Within MS-B86bl, a copper-on-molybdenum substitution (Cu_Mo) (10-fold site) in MoAl4 (space group Cm) (1/6 substitution) is found to have a density of states within about 0.4 eV of the Fermi energy of 0.319 states/eV per atom.
Within LAK, NaAlSi (space group P4/nmm) is found to have a density of states within about 0.4 eV of the Fermi energy of 0.094 states/eV per atom.
Within r²SCAN+SOC, the (100) surface of Nb6VPd (space group I4/mmm) (6.9 Å film) is found to have an electron work function of 4.42 eV.
The (1 0 0) face of Y5AuSe4 (space group I4/m) (film 9.0 angstroms in thickness) was studied in DFT-PBEsol, where its electron work function equals 2.94 eV.
A neutral S vacancy (site 3 of 3) in WMoS3Te (space group R3m) (24-atom cell) was studied in DFT-HSE06, where its calculated largest gap near E_F equals 0.416 eV, its calculated HOMO-LUMO energy gap ΔE_HL equals 0.416 eV, its total spin moment m_s of the cell equals 0.000 Bohr magnetons and its maximum atom-resolved spin moment equals 0.000 Bohr magnetons.
Within r²SCAN+rVV10, a neutral tin antisite on the tellurium site (Sn_Te) (site 1 of 2) in La6Sn2Te3S (space group P-1) (36-atom simulation cell) is found to have a density of states within about 0.4 eV of the Fermi energy of 0.339 states/eV per atom.
The (1 1 0) face of Ir4CuAl5 (space group P4/mmm) (film 8.4 angstroms in thickness) was studied in r²SCAN+SOC (remark: doubtful: it includes the strain energy of another functional's geometry), where its E_surf equals 1.93 J/m^2.
Within DFT-HSE06, the (10-10) face of ScPd6Sn2 (space group P-62m) (film 19.4 angstroms in thickness) is found to have a density of states within about 0.2 eV of the Fermi energy of 0.246 states/eV per atom.
Pb3Sn2S4Se (space group C2) was studied in DFT-r2SCAN, where its lattice parameter a equals 7.296 Å, its cell length b equals 21.05 Å and its unit cell dimension c equals 4.214 Å.
Within HSEsol, the (100) surface of HfNbAg (space group P4/nmm) (8.5 Å film) is found to have a calculated electronic band gap of 0.00 eV.
Within DFT-HSE06, the (0001) face of Fe3Ni (space group R-3m) (film 6.5 angstroms in thickness) (remark: doubtful: it includes the strain energy of another functional's geometry) is found to have an E_surf of 2.15 J/m^2.
Within DFT-HSE06, a (10-10)-cut slab of GdPdSb (about 8 Å thick, with nickel in place of the outermost palladium) is found to have a magnetic moment of 2.33 μB/atom.
A nitrogen-on-carbon substitution (N_C) (site 3 of 4) in Si2C (space group Cm) (12.5% N-doped) was studied in DFT-HSE06, where its density of states within about 0.4 eV of the Fermi energy equals 0.077 states/eV per atom.
A neutral Ga-on-Sc antisite in ScHfCuGa (space group F-43m) (32-atom cell) was studied in DFT-HSE06, where its density of states within about 0.4 eV of the Fermi energy equals 0.415 states/eV per atom, its near-E_F spin polarization equals 1.41 %, its total spin moment m_s of the cell equals 6.188 Bohr magnetons and its maximum atom-resolved spin moment equals 0.529 Bohr magnetons.
Within BEEF-vdW, a neutral barium vacancy (V_Ba) (8-fold site) in Ba5Au2Ga (space group I4/mcm) (32-atom simulation cell) is found to have a density of states within about 0.4 eV of the Fermi energy of 1.033 states/eV per atom.
Within DFT-HSE06, Fe5CoPd2Pt2 (space group Pmm2) is found to have a calculated electronic band gap of 0.00 eV.